Calculated properties

Task: estimate the r2SCAN+rVV10//rev-vdW-DF2 result for the surface reaction CH₂CHCHCH₂(ads) + O(ads) → CH₂CHCCH₂(ads) + OH(ads) on Ir(111) (remark: the same calculation in rev-vdW-DF2 missed its lab check; a lower path, on which other bonds change too, may exist).
Answer: activation barrier from the separately adsorbed reactants 1.67 eV

Task: estimate the r2SCAN+rVV10//rev-vdW-DF2 result for the surface reaction CH₃CCH₃(ads) + O(ads) → CH₃CCH₂(ads) + OH(ads) on W(110) (remark: the same calculation in rev-vdW-DF2 missed its lab check).
Answer: activation barrier from the separately adsorbed reactants 1.28 eV

Task: estimate the optB88-vdW//rev-vdW-DF2 result for the reaction Ru(cymene)* + O* → Ru* + cyclo[C(CH(CH3)2)CH(O)CHC(CH3)CHCH]* on Ru(0001) (cymene: p-cymene) (remark: the same calculation in rev-vdW-DF2 missed its lab check; the saddle is only one stage's, and another may be higher; DFT didn't follow the whole path).
Answer: activation barrier from the separately adsorbed reactants 2.19 eV

Task: estimate the RPBE//rev-vdW-DF2 result for c-[C(CHCH)CHCHCHCHCH]* + O* → c-[C(CCH)CHCHCHCHCH]* + OH* on Mo(110).
Answer: activation barrier from the separately adsorbed reactants 1.94 eV

Q: What does rev-vdW-DF2 give for the surface step RuHF₄* + H* ⟶ RuF₄* + H₂* on RuAl(100) terminated by Al (remark: this method missed its lab check)?
A: The activation barrier from the separately adsorbed reactants is 1.76 eV.

Q: What does RPBE//rev-vdW-DF2 give for the reaction HI* + O* → OH* + I* on Co/Si-terminated CoSi(100)?
A: The activation barrier from the separately adsorbed reactants is 0.14 eV.

Task: estimate the rev-vdW-DF2 result for the surface reaction NH₂(ads) + O(ads) → NH(ads) + OH(ads) on Cu(111) (remark: this method missed its lab check).
Answer: activation barrier from the separately adsorbed reactants 0.73 eV

Task: estimate the r2SCAN+rVV10//rev-vdW-DF2 result for the elementary step Al(CH₃)₃Cl* + NiCl* → Al(CH₃)₂Cl* + Ni(CH₃)Cl* on Al/Ni-terminated NiAl(110) (remark: the same calculation in rev-vdW-DF2 missed its lab check; the path may rise further; only an estimate, as no saddle converged).
Answer: activation barrier from the separately adsorbed reactants 0.36 eV

Task: estimate the r2SCAN+rVV10//rev-vdW-DF2 result for the reaction hfac* + H2O2* → Hhfac* + OOH* on Rh(111) (Hhfac: hexafluoroacetylacetone (enol), hfac: hexafluoroacetylacetonate) (remark: the same calculation in rev-vdW-DF2 missed its lab check; a lower minimum lies just before the saddle; the slab's lower magnetic state isn't used).
Answer: activation barrier from the separately adsorbed reactants 0.14 eV

Task: estimate the RPBE//rev-vdW-DF2 result for the surface reaction CH₃CHC(ads) + O(ads) → CH₂CHC(ads) + OH(ads) on Co(0001).
Answer: activation barrier from the separately adsorbed reactants 1.13 eV

Q: What does r2SCAN+rVV10//rev-vdW-DF2 give for the reaction Ni(CH2CHCH2)(Cp)* + H* → Ni(Cp)* + CH3CHCH2* on Ni(111) (remark: the same calculation in rev-vdW-DF2 missed its lab check; the path may rise further; a much lower path may exist; only an estimate, as no saddle converged)?
A: The activation barrier from the separately adsorbed reactants is 1.15 eV.

Q: What does r2SCAN+rVV10//rev-vdW-DF2 give for the surface step TiBr₂* + H* ⟶ TiBr* + HBr* on Al₃Ti(110) terminated by Al (remark: the same calculation in rev-vdW-DF2 missed its lab check)?
A: The activation barrier from the separately adsorbed reactants is 2.14 eV.

Q: What does rev-vdW-DF2 give for the reaction Ru(acac)2* + H* → Ru(acac)* + Hacac* on Ru/Si-terminated CsCl-type RuSi(110) (Hacac: acetylacetone (enol), acac: acetylacetonate) (remark: this method missed its lab check; the surface itself rearranges; the barrier may be too low, as DFT didn't follow the whole path; DFT didn't follow the whole path)?
A: The activation barrier from the separately adsorbed reactants is 1.30 eV.

Q: What does RPBE//rev-vdW-DF2 give for the elementary step Co(CH₂CHCH₂)* + H* ⟶ Co* + CH₃CHCH₂* on Al/Co-terminated CoAl(110) (remark: the program warned about an electronic state; may include the slab's own magnetism)?
A: The activation barrier from the separately adsorbed reactants is 1.66 eV.

Q: What does rev-vdW-DF2 give for the step in which adsorbed Sc(CH₃)I₂ and adsorbed H react to give adsorbed ScI₂ and adsorbed CH₄ on Al/Sc-terminated Al₃Sc(111) (remark: this method missed its lab check; the saddle is only one stage's, and another may be higher; DFT didn't follow the whole path)?
A: The activation barrier from the separately adsorbed reactants is 0.82 eV.

Task: estimate the r2SCAN+rVV10//rev-vdW-DF2 result for the reaction CuI* + H* → Cu* + HI* on Al-terminated θ-CuAl2(001) (remark: the same calculation in rev-vdW-DF2 missed its lab check; a lower path, on which other bonds change too, may exist; only an estimate, as no saddle converged).
Answer: activation barrier from the separately adsorbed reactants 1.99 eV

Q: What does RPBE//rev-vdW-DF2 give for the reaction Co(acac)3* + H* → Co(acac)2* + Hacac* on Si-terminated CoSi2(111) (Hacac: acetylacetone (enol), acac: acetylacetonate) (remark: the path may rise further; only an estimate, as no saddle converged)?
A: The activation barrier from the separately adsorbed reactants is 0.35 eV.

Task: estimate the r2SCAN+rVV10//rev-vdW-DF2 result for the surface step NH₃* + Cl* ⟶ NH₂* + HCl* on NbSi₂(101̄2) terminated by Si (remark: the same calculation in rev-vdW-DF2 missed its lab check).
Answer: activation barrier from the separately adsorbed reactants 1.47 eV

Task: estimate the optB88-vdW//rev-vdW-DF2 result for the elementary step MoO₂Cl₂(ads) + Si(ads) → MoO₂Cl(ads) + SiCl(ads) on the Si-terminated (110) surface of Mo₃Si (remark: the same calculation in rev-vdW-DF2 missed its lab check; the barrier may be too low, as DFT didn't follow the whole path).
Answer: activation barrier from the separately adsorbed reactants 0.82 eV

Q: What does RPBE//rev-vdW-DF2 give for the elementary step MoI₂(ads) + H(ads) → MoI(ads) + HI(ads) on tetragonal MoSi₂(112) with Si termination (remark: the saddle has no imaginary mode on a rigid slab)?
A: The activation barrier from the separately adsorbed reactants is 1.83 eV.

Task: estimate the RPBE//rev-vdW-DF2 result for the surface step TaHBr₄* + H* ⟶ TaBr₄* + H₂* on Al₃Ta(110) terminated by Al.
Answer: activation barrier from the separately adsorbed reactants 1.21 eV

Q: What does RPBE//rev-vdW-DF2 give for the reaction IrCl(CO)3* + AlI2* → Ir(CO)3* + AlClI2* on Al/Ir-terminated IrAl(110) (remark: only an estimate, as no saddle converged)?
A: The activation barrier from the separately adsorbed reactants is 0.13 eV.